{"compound": "aqueous [Fe(C6H6O7)(H2O)4]⁺", "system": "octahedral, sextet, ligand bound by 1 alcohol O and 1 carboxyl O, protonated at carboxyl O ×2; ligand, in any protonation state: citrate", "method": "ωB97M-V/SMD//B3LYP-D4 with 12 explicit outer waters", "total intrinsic atomic orbital (IAO) charge on the outer waters [e]": 0.47}
{"compound": "aqueous [MoO2F2(OH)2]³⁻", "system": "octahedral, doublet", "method": "ωB97M-V/SMD//B3LYP-D4 with 12 explicit outer waters", "total intrinsic atomic orbital (IAO) charge on the outer waters [e]": -0.90}
{"compound": "aqueous [Ti(H3SiO4)(OH)2(H2O)3]⁺", "system": "octahedral, singlet, ligand bound by 1 O, protonated at O ×3; ligand, in any protonation state: silicate", "method": "ωB97M-V/SMD//B3LYP-D4 with 12 explicit outer waters", "total intrinsic atomic orbital (IAO) charge on the outer waters [e]": 0.50}
{"compound": "aqueous [Ba(OH)(H2O)6]⁺", "system": "capped octahedral, singlet", "method": "ωB97M-V/SMD//B3LYP-D4 with 12 explicit outer waters", "total intrinsic atomic orbital (IAO) charge on the outer waters [e]": 0.16}
{"compound": "[Pb(NH3)2(H2O)2]²⁺ dissolved in water", "system": "seesaw, S = 0", "method": "ωB97M-V/SMD//B3LYP-D4 with 12 explicit outer waters", "total intrinsic atomic orbital (IAO) charge on the outer waters [e]": 0.30}
{"compound": "[Fe(C7H3NO4)(H2O)3]⁺(aq)", "system": "octahedral, sextet, ligand bound by 2 carboxyl O and 1 ring N; ligand, in any protonation state: dipicolinate", "method": "ωB97M-V/SMD//B3LYP-D4 with 12 explicit outer waters", "remark": "a structure keeps a stray imaginary mode", "total intrinsic atomic orbital (IAO) charge on the outer waters [e]": 0.38}
{"compound": "[Ru(C2H3O2)(H2O)5]⁺(aq)", "system": "octahedral, singlet, ligand bound by 1 carboxyl O; ligand, in any protonation state: acetate", "method": "ωB97M-V/SMD//B3LYP-D4 with 12 explicit outer waters", "total intrinsic atomic orbital (IAO) charge on the outer waters [e]": 0.28}
{"compound": "[Al(C2H4O7P2)(H2O)4]⁻(aq)", "system": "octahedral, singlet, ligand bound by 2 phosphoryl O, protonated at alcohol O; ligand, in any protonation state: 1-hydroxyethane-1,1-diphosphonate", "method": "ωB97M-V/SMD//B3LYP-D4 with 12 explicit outer waters", "total intrinsic atomic orbital (IAO) charge on the outer waters [e]": 0.00}
{"compound": "[CrO(O2)2(OH)]⁻(aq)", "system": "roughly pentagonal pyramidal, singlet, ligand bound by 4 O; ligand, in any protonation state: peroxide", "method": "ωB97M-V/SMD//B3LYP-D4 with 12 explicit outer waters", "total intrinsic atomic orbital (IAO) charge on the outer waters [e]": -0.18}
{"compound": "[Au(C5H7O2)(H2O)3]²⁺ dissolved in water", "system": "square planar, singlet, ligand bound by 1 C; ligand, in any protonation state: acetylacetonate", "method": "ωB97M-V/SMD//B3LYP-D4 with 12 explicit outer waters", "total intrinsic atomic orbital (IAO) charge on the outer waters [e]": 0.59}
{"compound": "[MoO2F3(OH)]3- in aqueous media", "system": "spin-1/2 octahedral complex", "method": "ωB97M-V/SMD//B3LYP-D4 with 12 explicit outer waters", "total intrinsic atomic orbital (IAO) charge on the outer waters [e]": -0.84}
{"compound": "[TeF(OH)3(H2O)](aq)", "system": "square pyramidal, singlet", "method": "ωB97M-V/SMD//B3LYP-D4 with 12 explicit outer waters", "total intrinsic atomic orbital (IAO) charge on the outer waters [e]": 0.00}
{"compound": "[Zn(C4H4O4)(H2O)5](aq)", "system": "octahedral, singlet, ligand bound by 1 carboxyl O; ligand, in any protonation state: succinate", "method": "ωB97M-V/SMD//B3LYP-D4 with 12 explicit outer waters", "total intrinsic atomic orbital (IAO) charge on the outer waters [e]": 0.05}
{"compound": "aqueous [Ni(P2O7)(H2O)4]²⁻", "system": "octahedral, triplet, ligand bound by 2 phosphoryl O; ligand, in any protonation state: pyrophosphate", "method": "ωB97M-V/SMD//B3LYP-D4 with 12 explicit outer waters", "total intrinsic atomic orbital (IAO) charge on the outer waters [e]": -0.62}
{"compound": "[VO(H2O2)(O2)2]⁻(aq)", "system": "roughly pentagonal pyramidal, singlet, ligand bound by 4 O and 1 OH, protonated at O and coordinated O; ligand, in any protonation state: peroxide", "method": "ωB97M-V/SMD//B3LYP-D4 with 12 explicit outer waters", "total intrinsic atomic orbital (IAO) charge on the outer waters [e]": -0.04}
{"compound": "[Zn(NH2OH)(H2O)5]²⁺ dissolved in water", "system": "octahedral, singlet, ligand bound by 1 amine N, protonated at O on N; ligand, in any protonation state: hydroxylamine", "method": "ωB97M-V/SMD//B3LYP-D4 with 12 explicit outer waters", "total intrinsic atomic orbital (IAO) charge on the outer waters [e]": 0.47}
{"compound": "[Zn(C3H10N2)(H2O)4]²⁺ dissolved in water", "system": "octahedral, singlet, ligand bound by 2 amine N; ligand, in any protonation state: 1,3-diaminopropane", "method": "ωB97M-V/SMD//B3LYP-D4 with 12 explicit outer waters", "total intrinsic atomic orbital (IAO) charge on the outer waters [e]": 0.39}
{"compound": "aqueous species Cu(C3H2O4)2(H2O)²⁻", "system": "square pyramidal, doublet, ligand bound by 4 carboxyl O; ligand, in any protonation state: malonate", "method": "ωB97M-V/SMD//B3LYP-D4 with 12 explicit outer waters", "total intrinsic atomic orbital (IAO) charge on the outer waters [e]": -0.48}
{"compound": "[Cu(HO2)3(H2O)2]⁻(aq)", "system": "square pyramidal, doublet, ligand bound by 3 O, protonated at O ×3; ligand, in any protonation state: peroxide", "method": "ωB97M-V/SMD//B3LYP-D4 with 12 explicit outer waters", "total intrinsic atomic orbital (IAO) charge on the outer waters [e]": -0.39}
{"compound": "aqueous [Ni(C6H4O2)2(H2O)2]²⁻", "system": "octahedral, triplet, ligand bound by 4 phenolic O; ligand, in any protonation state: catecholate", "method": "ωB97M-V/SMD//B3LYP-D4 with 12 explicit outer waters", "total intrinsic atomic orbital (IAO) charge on the outer waters [e]": -0.54}
{"compound": "aqueous [Pb(NH3)(H2O)5]²⁺", "system": "pentagonal pyramidal, singlet", "method": "ωB97M-V/SMD//B3LYP-D4 with 12 explicit outer waters", "total intrinsic atomic orbital (IAO) charge on the outer waters [e]": 0.37}
{"compound": "aqueous [Co(C2H3N3)(OH)(H2O)4]²⁺", "system": "octahedral, singlet, ligand bound by 1 ring N, protonated at ring N; ligand, in any protonation state: 1,2,4-triazole", "method": "ωB97M-V/SMD//B3LYP-D4 with 12 explicit outer waters", "total intrinsic atomic orbital (IAO) charge on the outer waters [e]": 0.48}
{"compound": "[Y(C6H4O2)(H2O)6]⁺(aq)", "system": "square antiprismatic, singlet, ligand bound by 2 phenolic O; ligand, in any protonation state: catecholate", "method": "ωB97M-V/SMD//B3LYP-D4 with 12 explicit outer waters", "total intrinsic atomic orbital (IAO) charge on the outer waters [e]": 0.26}
{"compound": "[TiOF(H2O)4]⁺(aq)", "system": "singlet octahedral complex", "method": "ωB97M-V/SMD//B3LYP-D4 with 12 explicit outer waters", "total intrinsic atomic orbital (IAO) charge on the outer waters [e]": 0.48}